When oxygen vacancy near the a-Al2O3/a-InGaZn4O7 interface (site in the amorphous Al2O3 film, 2.1 Å off interface 2, CN = 3 (Al)) is calculated with HSE06 (remark: one site in one model; shallow levels aren't counted; a nearby site is lower; a lower state of another sort isn't counted; a lower structure may be missing), the stable charge state q for any EF in the a-InGaZn4O7 gap is 2 e.
When oxygen vacancy with 2 incorporated fluorine atoms near the interface of amorphous HfO2 on amorphous InGaZn4O7 (at a depth of 1.8 Å in amorphous InGaZn4O7 from interface 1) is calculated with HISS (remark: one site in one model; shallow levels aren't counted), the stable charge state q for any EF in the a-InGaZn4O7 gap is 0.00 e.